DFT results

Crystal & System & Method & Remark & Ground-state partial charge on Hf from Bader analysis [e] & Hf Bader charge (core-hole state, incl. hole charge) [e] \\
\hline
bare monoclinic HfO2(-111) & surface Hf atom (bonded to 6 O, and to 2 F of the adsorbate; 1.3 Å below the adsorbate-free surface's top heavy atom) beside the adsorbed product of the step MoF6 → MoF5* + F*, coverage 0.76 per nm² & r²SCAN on r²SCAN+rVV10 geometries & the product may have lower forms & 2.68 & 2.84 \\